Q: What does DFT (PBEsol) give for orthorhombic Mo$_7$W [Cmmm]?
A: The resistivity ρ at 300 K is 5.6 micro-ohm cm.

In the lab, unstrained Ga0.2In0.8Sb (alloy, F-43m) shows a band gap of 0.23 eV (polycrystal, 300 K, electrical and optical).
Q: What does TPSSh give for orthorhombic GaIn$_4$Sb$_5$ [Imm2] (under biaxial strain of -1.2% in the (001) plane)?
A: The computed E$_g$^dir is 0.178 eV.